Simulation summary

Crystal  Symmetry  System  Theory  Specific surface energy [J m⁻²]
tetragonal SnHf3  I4/mmm  (001) face  r²SCAN+rVV10  1.91
rhombohedral SnIn4Se8  R3m  (11-23) face  r²SCAN+rVV10  0.37
Ta2Nb5W5  C2/m  (31-3) surface  r²SCAN  2.78
PaTiTc2  Fm-3m  (311) surface  r²SCAN  1.79